Simulation summary

Task: estimate the r2SCAN result for LuPtAs (F-43m, No. 216).
Answer: bulk modulus 120 GPa

Q: What does r2SCAN give for EuIr2Ge2 (I4/mmm, No. 139)?
A: The bulk modulus is 125 GPa.

Q: What does r2SCAN give for Sc4Ru7Si2As4 (I4/mmm, No. 139)?
A: The bulk modulus is 185 GPa.

Task: estimate the r2SCAN result for Li6MgMoO6F2 (Immm, No. 71).
Answer: bulk modulus 101 GPa